Simulation summary

| compound | symmetry | theory | remark | mixing energy relative to PbZrS$_{3}$ and PbHfS$_{3}$ in the Pnma structure [meV/atom] |
|---|---|---|---|---|
| lead hafnium zirconium sulfide Pb$_{4}$Hf$_{3}$ZrS$_{12}$ | #6 | GGA-PBE | doubtful: it includes the strain energy of another functional's geometry | 0.289 |